Computed values

## CrMnP2 [Pmn21]
DFT-r2SCAN results
ΔHf: -0.6 eV/atom